trigonal Sn$_5$Te$_7$ (space group P-3m1), Te-site P (site 1 of 4), 1 in every 21 substituted
functional: LDA
substitution energy E$_{sub}$: 0.88 eV

Sr2Au4ZnAl3 (space group P-4m2), Ag substituting for Au (site 2 of 3), 25% Ag
functional: r²SCAN
a: 4.534 Å
c-axis length: 10.40 Å
mean distance between the dopant and its 4 nearest neighbours: 2.620 Å
relative change in mean atomic volume: 0.331 %